Computed values

| Crystal | Space group | System | Theory | Remark | Result |
|---|---|---|---|---|---|
| Ru2Si | Pnma, #62 | Si-rich by 0.2 at.% | RPBE + dilute-defect thermodynamics | the same calculation in r2SCAN missed its lab check on diffusion in compounds | effective activation energy at 300 °C of diffusion by the Ru vacancy, formation plus migration (along b) 2.45 eV; effective activation energy at 300 °C of diffusion by the Si vacancy, formation plus migration (along b) 4.67 eV; effective activation energy at 300 °C of diffusion by the Ru interstitial, formation plus migration (along b) 4.62 eV |
| RuSi (ruthenium monosilicide) | Pm-3m, #221 | Si-rich by 0.2 at.% | r²SCAN + dilute-defect thermodynamics | this method missed its lab check on diffusion in compounds | effective activation energy at 300 °C of diffusion by the Ru vacancy, formation plus migration 4.24 eV; effective activation energy at 300 °C of diffusion by the Si vacancy, formation plus migration 2.84 eV; effective activation energy at 300 °C of diffusion by the Ru antisite-vacancy pair, formation plus migration 8.31 eV; effective activation energy at 300 °C of diffusion by the divacancy, formation plus migration 3.82 eV |